| formula | symmetry | system | functional | result |
|---|---|---|---|---|
| CuGa2AsS2 | I-4m2 | - | HSE06 | calculated least direct gap 1.17 eV |
| Heusler Co2NbAl | Fm-3m | (211) surface | r2SCAN | work function 3.91 eV |
| tetragonal Mo5Si3 | - | - | r2SCAN | energy given off on taking up solid S 1.31 eV per S atom; mass that the first step takes up as S 39.8 % |
| CaCdTe2 | I-42d | (110)-oriented surface | r2SCAN+rVV10 | surface energy 0.41 J/m2 |
| D019 Fe3Ge | P6_3/mmc | (21-30)-oriented surface | r2SCAN | surface energy 1.70 J/m2 |
| Ti3NbAl2C2 | P3m1 | (0001) surface | r2SCAN | surface energy 2.15 J/m2 |
| Rb2Pb2O3 | I213 | - | r2SCAN+rVV10 | bulk modulus 26 GPa |
| Ba6Y2Al4O15 | P2/c | - | G0W0 with the Bethe-Salpeter equation (from r2SCAN) | calculated optical gap by G0W0 and the Bethe-Salpeter equation 5.72 eV; energy of the lowest direct exciton by G0W0 and the Bethe-Salpeter equation 5.72 eV; calculated binding energy of the exciton that the optical gap counts 0.62 eV |
| V8Cr | I4/mmm | (110) surface | r2SCAN | surface energy 2.53 J/m2 |
| Co(NO3)2·2H2O | P2_1/c | - | r2SCAN+U | magnetic moment 0.00 μB/atom |
| Mn3Pt | P6_3/mmc | (10-13)-oriented surface | r2SCAN | surface energy 1.79 J/m2 |
| AgIn2AsSe2 | Cm | - | r2SCAN+rVV10 | bulk modulus 55 GPa |
| Ag2Ga2Te3S | C2 | - | HSE06+D3 | bulk modulus in HSE06 54 GPa; shear modulus in HSE06 18 GPa; Young's modulus in HSE06 49 GPa; mean sound speed 1.955 km/s; shear modulus of the softest plane and direction 10.2 GPa |
| Fe3O2(O2)3 | R-3m | - | HSE06 | formation energy -0.84 eV/atom |
| GeSe2 | Ibam | (010)-oriented surface | r2SCAN+rVV10 | surface energy 0.14 J/m2 |
| LiNi3AlO5 | Cm | (010)-oriented surface | r2SCAN | surface energy 1.00 J/m2 |